Simulation summary

compound	symmetry	case	method	remark	result
In3Te4	R-3m	(0001) surface	r2SCAN+rVV10	-	surface energy per unit area 0.1 J/m²
AgPd3Zr8	P4/mmm, #123	-	r2SCAN meta-GGA	-	calculated band gap Eg 0.0 eV
As4HgMgSn2	I-4, #82	-	r2SCAN+rVV10	-	mass density 5.71 g/cc; ΔE vs. competing phases 13 meV per atom; cohesive energy of the solid 2.93 eV per atom
Ge4Pd4Pr3 (121)	Immm, #71	-	r2SCAN meta-GGA	on (121), O next to Pr, H to Ge and Pr	dissociation barrier of adsorbed H2O (r2SCAN) 0.55 eV; ETS(H2O dissociation, r²SCAN) -0.303 eV
Pd5Sr	P6/mmm, #191	-	r2SCAN meta-GGA	-	incompressibility 121 GPa
S2Sc3Se2	C2/m, #12	-	r2SCAN meta-GGA	-	mean atomic volume 21 Å³ per atom
Sc4CN	C2/m	-	revTPSS	-	mean atomic volume 17 Å³ per atom
AlGa2InO6	C2/c, #15	Co at an interstitial site (Co(i))	r2SCAN, against HSE06's band edges	-	donor transition level below the conduction band minimum 0.07 eV; deepest defect level measured from the nearest band edge 1.13 eV
FeCo6Ga5	Cmmm	-	r2SCAN meta-GGA	-	current spin polarisation (positive for majority spin) 0.00 %; minimum plasma frequency over all directions 1.27 eV; plasma frequency maximized over polarization directions 4.76 eV; resistivity–mean free path product 16.4 10⁻¹⁶ Ω m²; ρλ along the best axis 10.0 10⁻¹⁶ Ω m²; highest ρλ among the transport axes 105.0 10⁻¹⁶ Ω m²
Ni2O5Zn (20-1)	C2/m, #12	-	r2SCAN meta-GGA	-	ΔE_ads(OH) at the r²SCAN level 1.25 eV; ΔE_ads(OOH) at the r²SCAN level 5.22 eV; adsorption energy of OH relative to that of OOH at the r²SCAN level -3.962 eV
Al3LaPt2 (11-21)	P6/mmm, #191	-	r2SCAN meta-GGA	-	electron work function 3.9 eV
BaNaO3Tl	Cc, #9	-	HSE06 hybrid DFT	-	calculated minimum vertical gap between the valence and conduction bands 2.41 eV; calculated band-gap energy (incl. SOC) 2.41 eV
η6-Cu5Sn4	C2	(201) surface	r2SCAN meta-GGA	-	surface energy per unit area 0.8 J/m²
Ag2Sn3Sr3	Cmcm, #63	-	r2SCAN+rVV10	-	net magnetic moment μ 0.0 μB/atom
Sc4PS2	Cmcm	-	r2SCAN+rVV10, harmonic	-	r2SCAN wavenumber of the lowest Γ-point optical phonon (negative when imaginary) -104 cm-1; maximum Γ-point phonon frequency ω_max (r²SCAN, no non-analytic term correction) 406 cm-1; minimum r2SCAN phonon frequency at cell-doubling zone-boundary points (negative if imaginary) -109 cm-1; softest unstable phonon frequency calculated with the r2SCAN functional (negative, or 0 if there is none) -109 cm-1; highest lattice vibrational frequency from the r2SCAN meta-GGA 408 cm-1
TiFeSb	F-43m	(100) surface	r2SCAN meta-GGA	-	electron work function 3.3 eV
Ga2HgO4	Fd-3m, #227	-	r2SCAN+rVV10	-	mean atomic volume 12 Å³ per atom
BaBe3O4	P-62c	-	r2SCAN meta-GGA	-	incompressibility 144 GPa
wurtzite InAs	P63mc	interstitial F	the study of a defect (r2SCAN+rVV10, against HSE06's band edges)	-	defect formation energy (DFE) with EF at the center of the band gap, under defect-favoring growth conditions 0.91 eV; interstitial E_f at EF = Eg/2 (elemental chemical potential) -2.63 eV
Hf3LiN4	Pm-3m, #221	neutral N vacancy (V(N))	r2SCAN meta-GGA	-	total magnetic moment change ΔM upon vacancy formation 0.00 Bohr magnetons
Al15Ge16SbO48	P312	-	HSE06 hybrid DFT	-	calculated band gap Eg 2.6 eV
Bi16O40SnZr7	Cm, #8	-	r2SCANh	-	net magnetic moment μ 0.0 μB/atom
Ta2Mo	I4/mmm	-	r2SCAN meta-GGA	-	surface energy of the most stable facet and termination 2.70 J/m²; WF of the most easily formed facet in its most stable termination 4.84 eV
Hg3BeSe4	P-43m	-	r2SCAN+rVV10	-	mean atomic volume 25 Å³ per atom